First-principles data

compound, space group, case, theory, remark, result
amorphous SiO2 with one OH group to six Si (modelled as Si36O75H6), -, "reaction Si-OH + CH3OH → Si-OCH3 + H2O of one molecule with one Si-OH bond, at one 1.62 Å bond picked for a low product, with the attacked Si bonded to 4 O, and the leaving O to 1 H and 1 Si at an angle of 115° to the bond", r2SCAN on r2SCAN+rVV10 geometries, "barely checked against measurements; the glass is a bond-switching model; probably about 0.2 eV too low, to judge by coupled cluster on molecules", ETS (vs. free gas + empty glass) 1.32 eV; barrier height from the molecule's lowest-energy configuration adjacent to the bond 1.70 eV
clean Si(001)-(2×1) surface, -, "reaction PH2C(CH3)3(g) → PHC(CH3)3* + H* (dissociative adsorption) at facing atoms of two dimer rows (bare Si and bare Si), 2.36 nm² slab cell", HSE06-D3(BJ)//r2SCAN+rVV10, not checked against measurements, "adsorption energy before reaction, E(adsorbed) − E(separated) -2.02 eV"
pristine Mo(110) slab, -, "band of the C-H stretch of CH3 bonded to N (the higher in wavenumber of 2 such; 2 modes per cell) at the reacting site before the step NMe2* → NMe* + CH3* (earlier: NMe2 is adsorbed alone), lateral cell size 1.1 nm²", r2SCAN+rVV10, not checked against measurements, "integrated IR absorption intensity per cell, polarised along the surface normal 64 km/mol"
6-coordinate surface site on α-AlF₃(011̄2), -, "reaction Al(DME)* + 3 F* → Al vacancy + AlF3(DME)(g) (DME = 1,2-dimethoxyethane) at a top Al atom (originally bonded to 6 F), lateral cell area of 1.92 nm²", HSE06-D3(BJ)//r2SCAN+rVV10, not checked against measurements, etch product desorption energy 6.12 eV
"Nb((CH₃)₃CN)(N(CH₃)₂)3 + Si₂H₆ → Nb(SiH₃NC(CH₃)₃)(N(CH₃)₂)3(SiH₃) (addition, gas phase)", -, -, transition-state theory with Eckart tunneling on r2SCAN-D4//ωB97X-D3(BJ), not checked against measurements; may be far slower at low pressure, log10 of the bimolecular rate constant in cm³/(molecule·s) at 100 °C (high-pressure limit) -27.2; log10 of the bimolecular rate constant in cm³/(molecule·s) at 200 °C (high-pressure limit) -24.8; log10 of the bimolecular rate constant in cm³/(molecule·s) at 300 °C (high-pressure limit) -23.3; log10 of the bimolecular rate constant in cm³/(molecule·s) at 400 °C (high-pressure limit) -22.1
"indium zinc oxide (amorphous, 1 In per 1 Zn)", -, "O atom (bonded to 2 In and 2 Zn at 1.92 to 2.27 Å) (the lower in coupling of 2 such), defect-free quenched configuration #7", DFT (r2SCAN), such values missed their lab check; a learned potential made the glass, C_Q(¹⁷O) 1.82 MHz; ηQ 0.34
"hydroxylated m-HfO₂(1̄11) slab, 2.3 OH nm⁻² terminal and 2.3 OH nm⁻² bridging", -, "one impact of a neutral 25 eV Ar atom, along the normal, straight-in line passing 0.89 Å from O (z = −1.8 Å) and 1.97 Å from O (z = −1.3 Å), z from the top, slab at 0 K", r2SCAN molecular dynamics, "not checked against measurements; one trajectory, not a mean", Ar reflection angle (from the surface normal) 13 °; θ_scat of reflected Ar (measured from the incident direction) 167 °
niobium phosphide, I4₁md, "freestanding NW (wire axis ∥ [100], D = 1.71 nm), 48 atoms per unit cell, composition Nb₂₄P₂₄", DFT (r2SCAN), "this method missed its lab check on elements' work functions; magnetic here, unlike the bulk, perhaps spuriously", workfunction ϕ 4.19 eV
zinc-blende Si₀.₅Ge₀.₅, F4̄3m, "carbon at the silicon position neighboring a silicon vacancy, an ordered alloy, charge -1, Cs symmetry, local vibrational mode: the 2nd highest of 3", PBEsol at r2SCAN's lattice, the ground state's spin is unsure; the cell may be too small, harmonic frequency calculated in the 64-atom host supercell with one k-point 518 cm-1
single Mo adatom on Al(111) with Bi in a quarter of its top layer, -, -, r2SCAN+rVV10, "this method missed its lab check on metal adatoms; a lower site may have been missed; probably depends on the cell's size; the added element's arrangement is assumed; one such structure, met by chance", "adsorption energy from the free atom, once it has entered or rearranged the surface -6.669 eV"
aqueous hydrolysis by water of the Sn-O bond in the tin silicate cluster model Sn(OH)₃-OSi(OH)₃, -, "extra explicit H2O: 3, medium: pure water, reaction: hydrolysis", LC-ωPBE-D3(BJ)/SMD//B3LYP-D4, "this method missed its lab check; includes the metal's uptake of water; the metal may hold too few waters; forms with a further bridge, which can be much lower, were left out", ΔGPC relative to isolated reactants (T = 25 °C) -24.4 kJ mol⁻¹
Si–O scission in SiH₃-OH by HF(aq), -, "1 M etchant, 3 more waters treated explicitly, associative channel", ωB97M-V/C-PCM//B3LYP-D4, this method missed its lab check, lg(k/s⁻¹) per bond from Eyring theory at 25 °C and c(etchant) = 1 mol/L 1.9
"indium zinc oxide (amorphous, 1 In per 2 Zn)", -, "O atom (bonded to 4 Zn; 3.41 Å from the defect) at an O vacancy (charge 0; the missing O was bonded to 2 In and 2 Zn; nearest metals Zn at 1.7 Å, In at 2.1 Å, In at 2.1 Å, Zn at 2.7 Å and Zn at 3.3 Å)", DFT (r2SCAN), not checked against measurements; a learned potential made the glass; it may ionize in a larger cell; with the core hole its sign may differ, "initial-state chemical shift of the O 1s binding energy from its mean in the defect-free film -0.18 eV; O 1s binding energy shift in the initial-state approximation, relative to the same atom without the defect 0.00 eV"
hydroxylated α-Al₂O₃(0001) surface with 15.3 bridging OH groups per nm², -, "Ir atom (in C10H14IrO4; bonded to 3 O, and to 3 O of the surface) of the adsorbed product of the step O-H* + Ir(acac)3 → O-Ir(acac)2* + Hacac, adsorbed at a surface density of 0.73 × 10¹⁴ per cm²", r2SCAN ΔSCF on r2SCAN+rVV10 geometries, not checked against measurements; the product may have lower forms; less sure for a transition metal in a compound, core-level Ir 4f7/2 binding-energy shift (relative to Ir bonded to 6 O in gaseous Ir(acac)3) -1.08 eV; initial-state part of the Ir 4f7/2 shift (relative to Ir bonded to 6 O in gaseous Ir(acac)3) -0.52 eV
hexagonal germanium dioxide, -, "oxygen divacancy, net charge 0 e", DFT (r2SCAN), such values missed their lab check, "initial-state O 1s core-level binding energy shift relative to pristine bulk for an atom 3.8 Å from the defect center (3rd highest value among 3 inequivalent site types at that distance) -0.15 eV; initial-state O 1s core-level shift (ΔBE) from pristine bulk for one atom in the shell 3.8 Å from the defect center, ranked 2nd of the shell's 3 site classes by decreasing value -0.04 eV; initial-state O 1s BE shift vs. pristine bulk (one atom at 3.8 Å from the defect center, highest-valued of 3 distinct environments there) 0.06 eV; O 1s EB(defective) − EB(pristine) in the initial-state picture for an atom 4.4 Å from the defect centre -0.20 eV; O 1s EB(defective) − EB(pristine) in the initial-state picture for an atom 5.1 Å from the defect centre 0.11 eV"
gaseous Co(CO)2(NO)(NMe3), -, name: dicarbonyl(nitrosyl)(trimethylamine)cobalt, binary-encounter-Bethe (BEB) theory on Hartree-Fock orbitals with an ωB97M-V threshold, not checked against measurements; its ionization threshold is unsure; spin-contaminated, maximum of the total ionization cross section σ_ion(E) for electron collisions 20.2 Å²; electron energy E_max at peak ionization cross section 94 eV
"4H-SiC:O (P63mc, 1.56% of Si sites, [O] = 7.6×10²⁰ cm⁻³)", -, "periodic array of neutral dopants, site beside 4 C (hexagonal), at the undoped r2SCAN lattice, lowest competing form, moved to the site beside 4 C (quasi-cubic), site symmetry m", DFT (r2SCAN), not checked against measurements, energy relative to the preferred form with site symmetry m 0.01 eV; mean radius R1 of the first coordination shell of O 2.005 Å; shortest nearest-neighbour bond length at the oxygen atom 1.546 Å; maximum nearest-neighbor (NN) distance d_max of O 2.462 Å; displacement of the O atom from its ideal lattice site 0.46 Å; magnetic moment per impurity atom 2 μ_B
InAs (F-43m) with Hg on 1.56% of the In sites (2.8×10²⁰ cm⁻³), -, "periodic array of neutral dopants, at the undoped r2SCAN+rVV10 lattice, no spin-orbit coupling", LAK on r2SCAN geometries, not checked against measurements, "rigid-band EV − EF of the undoped host at the same hole density 0.111 eV; DOS at the Fermi level in the rigid-band approximation (undoped host, same hole density) 3.8e+21 per eV per cm³"
pristine copper (111) substrate, -, "Br atom (in BrGa; bonded to Ga) of reacted GaBr3 (split into BrGa (on Cu) and 2 × Br (on Cu)), adsorbed at a surface density of 1.14 × 10¹⁴ per cm²", PBEsol ΔSCF on r2SCAN+rVV10 geometries, "not checked against measurements; other products may be lower; a charge-transfer final state, so the main line may lie higher", "BE(Br 3d5/2) + Φ(adsorbate-free surface) − BE(Br 3d5/2, Br bonded to Ga in GaBr₃ gas) -2.52 eV"
in-plane migration of the substitutional Mg plus Ru-site vacancy pair along the Σ3 (111)[11̄0] symmetric tilt boundary of RuAl with the CsCl structure, -, -, DFT (PBEsol), not checked against measurements, "migration barrier Em, [11̄0] direction 3.06 eV; migration barrier Em, [112̄] direction 3.06 eV; excess migration barrier over bulk for the easiest direction 0.60 eV; migration barrier in the easiest direction minus the bulk's, plus the segregation energy -0.75 eV"
TiSi, Pnma, "interstitial I, most stable site, I takes a site of Si and pushes that atom out, I next to 7 Ti and 4 Si, host Si displaced off the lattice sites", DFT (r2SCAN), -, shortest iodine-titanium distance 2.60 Å; shortest iodine-silicon distance 2.74 Å; I–vacancy distance (vacancy on the nearest ideal Si site) 0.21 Å
wurtzite gallium nitride, P6₃mc, "zinc at the gallium position neighboring a nitrogen vacancy, spin state with total moment 1 μB for defect charge +1 and 0 μB for defect charge 0", hybrid DFT (HSE06), one charge is never the lowest (negative U); such values missed their lab check, luminescence band width at 0 K for capture of an electron by the defect with charge +1 0.41 eV
(101)-oriented alpha-cristobalite SiO₂ with a silanol number of 4.9 OH/nm2 (all single silanols), -, "reaction O-In(NMe2)2* + NH3 → O-In(NH2)(NMe2)* + HNMe2 (co-reactant's ligand exchange; following O-H* + In(NMe2)3 → O-In(NMe2)2* + HNMe2; the grafted In is bonded to one O and one OH of the surface), periodic cell with a 1.63 nm² cross section", r2SCAN+rVV10, the saddle covers only a later part of the step; the starting surface has a lower form, "zero-point vibrational energy (ZPVE) correction to the barrier from the adsorbed state -0.06 eV; ΔE_ZPE of the TS, referenced to infinitely separated reactants 0.05 eV"
the reactant complex of the gas-phase protolysis RhCl3 + CH3CH2OH → Rh(CH3CH2O)Cl2 + HCl, -, singlet, ωB97X-D3(BJ), a ground state's spin is unsure, "entropy difference ΔS vs. free reactants (298 K, 1 bar) -165.0 J/(mol K)"